First-principles data

According to vdW-DF-cx, Al₂Ga₂NAs₃ [No. 6] has an electronic DOS in a window of about ±0.2 eV centered on the Fermi energy of 0.029 states/eV per atom.